DFT results

| Formula | Symmetry | System | Method | Remark | Result |
|---|---|---|---|---|---|
| rutile TiO2 | P42/mnm | +1.5% biaxial strain in the (001) plane | DFT (PBEsol) | - | strain energy 4.702 meV atom⁻¹; half-trace of the in-plane stress tensor (compression negative) 5.231 GPa |
| orthorhombic Hf2SnBaO6 | Pmm2 | +1.6% biaxial strain parallel to (001) | GLLB-SC | doubtful | me* 0.84 m_0 |
| hexagonal GaScO3 | P63/mmc | +2.4% biaxial strain parallel to (11-20) | GW (G₀W₀@PBE) | - | theoretical VBM–CBM gap 4.43 eV |
| hexagonal CdS (cadmium sulfide) | P63mc | +0.5% biaxial strain parallel to (10-10) | PET-MAD-S 1.6+D3(BJ) (machine-learned potential) | - | strain energy 0.306 meV atom⁻¹; half-trace of the in-plane stress tensor (compression negative) 0.374 GPa |
| Zn2STe | P3m1 | - | DFT (LDA) | - | wavenumber of the lowest-lying optical phonon at the Brillouin zone centre (negative if imaginary) 48.84 1/cm |
| rhombohedral ZnGeN2 (zinc germanium nitride) | R3m | - | DFT (PBE) | - | bulk modulus B0 141 GPa |
| Co3NiGe2 | Pm | - | DFT (PBEsol) | - | magnetization M 0.26 Bohr magnetons per atom |
| trigonal GeSiC2 | P3m1 | ε_biax = +3.6% in the (11-20) plane, all other strains zero | GFN1-xTB (tight binding) | - | wavenumber of the lowest-lying optical phonon at the Brillouin zone centre (negative if imaginary) 184.0 1/cm |
| orthorhombic AuLa | Cmcm | ε_biax = +1% in the (001) plane, all other strains zero | PET-OMat-S (machine-learned potential) | - | strain energy 2.260 meV atom⁻¹; half-trace of the in-plane stress tensor (compression negative) 1.270 GPa |
| PtSeTe | P3m1 | -1.2% biaxial strain in the (10-10) plane | rev-vdW-DF2 | - | volume per atom 22.3 Å³/atom |
| BiSb5Se9 | - | 2D sheet, in-plane uniaxial ε = +2.4%, ⊥ shortest lattice translation | WC | - | ionisation energy 5.46 eV |
| Hf2GeSiO8 | I-4 | +2.4% biaxial strain in the (110) plane | DFT (PBEsol) | - | half-trace of the in-plane stress tensor (compression negative) 9.014 GPa |